{"formula": "Ga1 Ge2 Sb1 Te5", "sg": "P3m1, #156", "case": "Si on the Sb site, 1 in 4", "xc": "r2SCAN meta-GGA", "remark": "doubtful: it includes the strain energy of another functional's geometry", "energy of substitution [eV]": 0.6}
{"formula": "thallium monochloride", "sg": "Cmcm, #63", "case": "Pb on the Tl site, under -0.5% of biaxial strain in the (100) plane, 12.5% Pb", "xc": "GGA-PBEsol", "a-axis length [Å]": 4.192, "unit-cell parameter b [Å]": 11.82, "cell parameter along the c axis [Å]": 4.640, "mean distance between the dopant and its 9 nearest neighbours [Å]": 3.200, "relative change in mean atomic volume [%]": -0.505}
{"formula": "ordered In₀.₆Ga₀.₄Sb₀.₄As₀.₆", "sg": "Cm, #8", "xc": "PBE0", "calculated widest DOS gap near the Fermi level EF [eV]": 0.727, "calculated occupied-unoccupied gap [eV]": 0.727}
{"formula": "C1 Mo1 Ti1", "sg": "P3m1, #156", "xc": "GGA-PBE", "formation enthalpy [eV/atom]": -0.5}
{"formula": "Bi1 Sb1 Te1", "sg": "P3m1, #156", "case": "(112̄0) facet, 4.4 Å film", "xc": "GGA-PBE", "work function φ [eV]": 4.1}
{"formula": "ordered Rb₀.₅Na₀.₅HO", "sg": "Pm, #6", "case": "neutral H monovacancy (site 2 of 2), 48-atom cell", "xc": "GGA-PBE", "calculated widest DOS gap near the Fermi level EF [eV]": 1.822, "calculated occupied-unoccupied gap [eV]": 0.777}
{"formula": "Si3As3N", "sg": "P63/m", "case": "(0001) surface, 5.7 Å film", "xc": "PBEsol+D3(BJ)", "ionization potential [eV]": 5.3}
{"formula": "ordered Sn₀.₅Ge₀.₅STe₀.₅Se₀.₅", "case": "2D sheet", "xc": "GGA-PBEsol", "electronic DOS in a window of about ±0.4 eV centered on the Fermi energy [states/eV per atom]": 0.238}